{"compound": "Al₃O₃N (amorphous)", "system": "one Ne atom, at one cell's lowest site, centred 2.2 Å from the nearest atom of the undisturbed glass, closest contact Ne to O 2.36 Å", "method": "r²SCAN on r²SCAN+rVV10 geometries", "remark": "not checked against measurements; a learned potential made the glass", "solution energy (from the free gas, negative if bound) [eV]": 0.70}
{"compound": "MoSi2", "space_group": "I4/mmm", "system": "interstitial V", "method": "RPBE on r²SCAN geometries", "remark": "not checked against measurements; may not be converged with the cell's size", "solution energy (against bulk V) [eV]": 5.64}
{"compound": "BSG (Si₃₀B₈O₇₂, B:Si = 4:15)", "system": "one CO2 molecule, at one cell's lowest site, centred 3.32 Å from the nearest atom of the undisturbed glass, closest contact O to O 3.08 Å", "method": "PBE0-D3(BJ) on r²SCAN+rVV10 geometries", "remark": "not checked against measurements; the glass is a bond-switching model", "solution energy (from the free gas, negative if bound) [eV]": -0.41}
{"compound": "RhSi", "space_group": "Pnma", "system": "Au_Si defect", "method": "RPBE on r²SCAN geometries", "remark": "not checked against measurements", "solution energy (against bulk Au and bulk Si) [eV]": 3.13}
{"compound": "amorphous Zn₂SiO₄ with one added Ni atom", "system": "charge +2, Fermi level at mid-gap, mean over cells' lowest sites", "method": "HSE06 on r²SCAN geometries", "remark": "not checked against measurements; a learned potential made the glass", "solution energy (against a free Ni atom) [eV]": -4.75}
{"compound": "Ti2AlN", "space_group": "P63/mmc", "system": "interstitial Pt", "method": "PBEsol on r²SCAN geometries", "remark": "not checked against measurements", "solution energy (against bulk Pt) [eV]": 0.36}
{"compound": "GeSe₂ (amorphous)", "system": "one H2O molecule, at one cell's lowest site, centred 2.76 Å from the nearest atom of the undisturbed glass, closest contact H to Se 2.35 Å", "method": "r²SCAN+rVV10", "remark": "not checked against measurements; a learned potential made the glass", "solution energy (from the free gas, negative if bound) [eV]": -0.66, "zero-point correction to the solution energy [eV]": 0.07}
{"compound": "Nb₄N₃", "space_group": "I4/mmm", "system": "Os_N defect, the lowest of the inequivalent sites", "method": "r2SCAN", "remark": "not checked against measurements", "solution energy (against bulk Os and N2) [eV]": 8.29}